First-principles data

When the (001) surface of Cs2CuO2 [I4/mmm] is calculated with r2SCAN+rVV10, the surface energy is 0.26 J/m2.
When K3BrCl2 [P-3m1] is calculated with the Bethe-Salpeter equation for an X-ray absorption spectrum (on r2SCAN's bands), the cross-section at the first peak of the Cl K edge by the Bethe-Salpeter equation is 0.31 Mb.
When AgCd2GaTe4 [I-42m] is calculated with strained cells' levels (r2SCAN, without spin-orbit coupling), the electrons' deformation potential is 6.2 eV.
We ran HSE on Sc3InN2 [P63/mmc] and found that its magnetic moment is 0.00 μB/atom.
When ScZrTcRu [F-43m] is calculated with r²SCAN, the bulk modulus is 165 GPa.
We ran r²SCAN on L21 Ni2MnSi and found that its calculated band gap is 0.00 eV.
We ran DD-r2SCANH with spin-orbit coupling on aluminum niobate (AlNbO4) [P2/c] and found that its calculated band gap is 5.55 eV.
We ran r²SCAN on the (11-1) surface of BaSnI4 [P2/c] and found that its ionization potential is 6.09 eV.